| compound | space group | system | functional | remark | result |
|---|---|---|---|---|---|
| IrSbP | P21/c | V_Ir center | r2SCAN with HSE06 band edges | further charges may be stable | transition level above valence band (0/-1) 0.77 eV; transition level below conduction band (0/-1) 0.69 eV; transition level above valence band (-1/-2) 0.95 eV; transition level below conduction band (-1/-2) 0.51 eV |
| Co2PdTa4Se12 | C2/m | neutral V_Ta center, site 4i at 0.25 0 0.59, Ta-rich | r2SCAN+rVV10 | - | unrelaxed formation energy 5.16 eV |